Calculated properties

| crystal | symmetry | system | theory | result |
|---|---|---|---|---|
| tetragonal MoPt<sub>8</sub>(110) surface | I4/mmm, #139 | thickness t = 11.8 Å | r2SCAN meta-GGA | mean distance to the nearest neighbour 2.685 Å; distance between the film's outermost nuclei 9.775 Å; shortest distance between two atoms 2.641 Å |
| Ga3NPSb | P3m1 | - | HSE06 hybrid DFT | density of states within about 0.2 eV of the Fermi level 0.115 states/eV per atom |
| monoclinic NiSn<sub>6</sub>Bi(110) surface | C2/m, #12 | thickness t = 10.3 Å | r2SCAN meta-GGA | mean distance to the nearest neighbour 2.644 Å; distance between the film's outermost nuclei 8.846 Å; shortest distance between two atoms 2.434 Å |
| BaLaNO | R3m | (11-20) surface, 7.5 Å film | r2SCAN+rVV10 | computed smallest direct gap 1.231 eV |